DFT results

compound, space group, system, theory, result
Mg4La2AuAg, Amm2, "(110) surface, 6.0 Å film", r2SCAN, E_vac − E_F 3.50 eV
mercury(II) oxide (HgO), "P3₂21, no. 154", "As-on-Hg substitution (AsHg), 1-in-12 replacement", r2SCAN+rVV10, length of lattice vector c 8.818 Å; average of the 2 shortest interatomic distances from the doping site 1.760 Å; change in average atomic volume 0.159 %